DFT results

Q: What does r2SCAN+rVV10 give for the reaction O-H* + Si(OMe)4 + H2O → O-Si(OMe)3* + MeOH + H2O (first ligand exchange) on hydroxylated α-cristobalite SiO$_2$(101) (single silanols, 4.9 OH/nm²) (slab area 1.63 nm² per cell)?
A: The post-step minus pre-step surface dipole moment per cell (outward positive, any released gas excluded) is 0.58 e Å.

Task: estimate the harmonic transition-state theory on r2SCAN+rVV10//rev-vdW-DF2 result for C$_2$H$_4$(ads) → 2 CH$_2$(ads) on Ir(100) (remark: the same calculation in rev-vdW-DF2 missed its lab check on barriers).
Answer: log10 of the forward rate constant in s⁻¹ at 200 °C 2.0, log10 of the forward rate constant in s⁻¹ at 300 °C 3.9, log10 of the forward rate constant in s⁻¹ at 400 °C 5.3, log10 of the reverse reaction rate per site in s⁻¹ at unit coverages and 300 °C 2.6 and log10 of the reactive uptake coefficient per gas-surface collision at T = 300 °C 0.0

Q: What does ωB97X-D3(BJ) give for an intermediate of the gas-phase ligand exchange Ir(EtCp)(CO)2 + AlH3 → IrH(CO)2 + AlH2(EtCp) (singlet state, after bond formation but before bond cleavage)?
A: The scissile Ir–C bond distance is 2.25 Å, the Mayer bond order of the reaction's scissile Ir–C bond is 0.71, the scissile Al–H bond distance is 1.85 Å, the Mayer bond order of the reaction's scissile Al–H bond is 0.32, the d(Ir–H) for the bond formed by the reaction is 1.66 Å and the bond order (Mayer) of the Ir–H bond formed on going from reactants to products is 0.59.

Task: estimate the r2SCAN on r2SCAN+rVV10 geometries result for a surface N atom (bonded to 5 Ti, and to Zr of the adsorbate; 0.1 Å above the adsorbate-free surface's top heavy atom) beside the adsorbed product of the step ZrCl4 → ZrCl3* + Cl* on clean TiN(100) (adsorbed at a surface density of 0.86 × 10¹⁴ per cm²) (remark: the product may have lower forms).
Answer: atoms-in-molecules (AIM) charge on N in the ground state -1.89 e and q$_{Bader}$(N) with the core hole (hole charge included) -1.56 e

Q: What does r2SCAN+rVV10 give for the band of the O-H stretch of weakly hydrogen-bonded OH bonded to Hf and two La (one mode per cell) at the reacting site after the step O-H* + HfCl4 → O-HfCl3* + HCl on hydroxyl-terminated hexagonal La$_2$O$_3$(0001) with a surface OH density of 10.0 nm⁻² (supercell cross-section 1.2 nm²) (remark: such values missed their lab check in r2SCAN+rVV10; one of several forms of this termination; the product may have lower forms; rough for a hydrogen-bonded group)?
A: The fundamental frequency in the Morse oscillator model is 3506 cm-1.

Q: What does DD-r2SCAN give for Al at a substitutional site next to the O interstitial in diamond cubic silicon (Fd$\bar{3}$m) (total spin moment of 1 μB in the 0 charge state and 0 μB in the -1 charge state) (remark: one charge is never the lowest (negative U))?
A: The configuration coordinate displacement ΔQ for the 0/-1 transition is 1.47 amu^½ Å and the maximum ionic displacement between the 0 and -1 charge states is 0.14 Å.

Task: estimate the optB88-vdW//rev-vdW-DF2 result for the conversion of surface-bound SiC(CH$_3$)(NCH$_3$)$_2$ to Me-amd and atomic silicon adsorbates on cobalt (0001) (Me-amd: N,N'-dimethylacetamidinate) (remark: the same calculation in rev-vdW-DF2 missed its lab check; no saddle was found on the path).
Answer: forward barrier on the proposed reaction coordinate, measured from the adsorbed reactant 0.00 eV

Task: estimate the harmonic transition-state theory on optB88-vdW//rev-vdW-DF2 result for the splitting of surface-bound AlH(CH$_3$)$_2$ into surface-bound Al(CH$_3$)$_2$ and H on the Al/Rh-terminated (110) face of RhAl already carrying 5.9 adsorbed chlorine atoms per square nanometer (cell cross-section 1.01 nm^2) (remark: the same calculation in rev-vdW-DF2 missed its lab check on clean surfaces' barriers; a bond is so stretched that an adsorbate may be little more than its pieces; the layer rearranges into a higher form than its reference, and a lower one may exist; it may split as it lands).
Answer: log10 of the forward rate constant in s⁻¹ at 200 °C 12.7, log10 of the forward rate constant in s⁻¹ at 300 °C 12.8 and log10 of the forward rate constant in s⁻¹ at 400 °C 12.8